DFT results

Mn4Rh3Pt (P4/mmm) was studied in r2SCAN meta-GGA, where its density equals 10.63 g/cm³, its energy above competing phases equals 16 meV/atom, its cohesive energy equals 4.87 eV/atom and its states at Fermi level equals 0.69 per eV per atom.